Computed values

crystal	case	theory	remark	result
amorphous In-Ga-Zn oxide (In:Ga:Zn = 1:3:6)	O atom (bonded to 1 In, 1 Ga and 1 Zn; 2.25 Å from the defect) at an O vacancy holding two H (charge +2; as one H on metal and a hydroxyl; the missing O was bonded to 1 Ga and 3 Zn; nearest metals Ga at 1.8 Å, Zn at 2.1 Å, Zn at 2.3 Å, Zn at 2.8 Å and Zn at 3.3 Å)	r2SCAN	such values missed their lab check; a learned potential made the glass; the structure isn't a minimum in HSE06	¹⁷O quadrupolar coupling constant C_Q 3.94 MHz; EFG tensor asymmetry 0.24
amorphous InGaZnO4 (cooled at 3 K/ps)	O atom (bonded to 3 In and 1 Zn; 3.34 Å from the defect) at interstitial H (charge -1; as a hydroxyl; nearest metals Ga at 2.4 Å, Ga at 2.4 Å, In at 2.6 Å, In at 2.7 Å and In at 2.9 Å)	r2SCAN	such values missed their lab check; a learned potential made the glass; metals trap two of the electrons, and in HSE06 such forms are almost never as stable as charge +1	¹⁷O quadrupolar coupling constant C_Q 3.00 MHz; EFG tensor asymmetry 0.67
amorphous indium-gallium oxide (1:1 In:Ga)	O atom (bonded to 4 In; 3.83 Å from the defect) at an O vacancy holding one H (charge -1; as H on metal; the missing O was bonded to 2 In and 1 Ga; nearest metals In at 1.8 Å, In at 2.1 Å, Ga at 2.1 Å, In at 3.7 Å and Ga at 3.7 Å)	r2SCAN	such values missed their lab check; a learned potential made the glass; metals trap two of the electrons, and in HSE06 such forms are almost never as stable as charge +1	¹⁷O quadrupolar coupling constant C_Q -2.75 MHz; EFG tensor asymmetry 0.89
amorphous In-Zn oxide (In:Zn = 1:1)	O atom (bonded to 2 In and 1 Zn at 1.93 to 2.13 Å), defect-free, quenched sample 1	r2SCAN with semicore states	such values missed their lab check; a learned potential made the glass	¹⁷O quadrupolar coupling constant C_Q 4.00 MHz
amorphous In2O3	O atom (bonded to 3 In at 2.04 to 2.10 Å) (the highest in coupling of 3 such), defect-free, quenched sample 1	HSE06 on r2SCAN geometries	such values missed their lab check; a learned potential made the glass	¹⁷O quadrupolar coupling constant C_Q 5.23 MHz
amorphous In-Ga-Zn oxide (In:Ga:Zn = 5:1:3)	O atom (bonded to 1 In and 3 Zn; to 2 In and 2 Zn without the defect; 3.04 Å from the defect) at interstitial H (charge -1; as a hydroxyl; nearest metals Zn at 2.4 Å, In at 2.5 Å, In at 2.6 Å, In at 2.9 Å and In at 3.1 Å)	r2SCAN	such values missed their lab check; a learned potential made the glass; it may ionize in a larger cell; metals trap two of the electrons, and in HSE06 such forms are almost never as stable as charge +1; includes a lasting rearrangement of the glass	¹⁷O quadrupolar coupling constant C_Q 2.18 MHz; EFG tensor asymmetry 0.77
amorphous In-Zn oxide (In:Zn = 1:5)	O atom (bonded to 1 In and 3 Zn; 3.62 Å from the defect) at interstitial H (charge +1; as a hydroxyl; nearest metals Zn at 2.5 Å, Zn at 2.5 Å, Zn at 2.6 Å, Zn at 2.7 Å and Zn at 2.8 Å)	HSE06 on r2SCAN geometries	such values missed their lab check; a learned potential made the glass; includes a lasting rearrangement of the glass	¹⁷O quadrupolar coupling constant C_Q -1.63 MHz
amorphous In-Ga-Zn oxide (In:Ga:Zn = 4:2:3)	O atom (bonded to 1 Ga and 3 Zn; 3.22 Å from the defect) at an O vacancy holding one H (charge +1; as H on metal; the missing O was bonded to 3 In; nearest metals In at 2.0 Å, In at 2.5 Å, Zn at 2.8 Å, In at 2.9 Å and In at 3.3 Å)	HSE06 on r2SCAN geometries	such values missed their lab check; a learned potential made the glass	¹⁷O quadrupolar coupling constant C_Q -3.86 MHz
a-In–Ga–Zn–O with cation ratio In:Ga:Zn = 3:1:2	O atom (bonded to 2 In and 2 Zn; 3.12 Å from the defect) at interstitial H (charge +1; as a hydroxyl; nearest metals Zn at 2.4 Å, In at 2.5 Å, Ga at 2.6 Å, Ga at 2.9 Å and In at 2.9 Å)	HSE06 on r2SCAN geometries	such values missed their lab check; a learned potential made the glass; includes a lasting rearrangement of the glass	¹⁷O quadrupolar coupling constant C_Q 3.99 MHz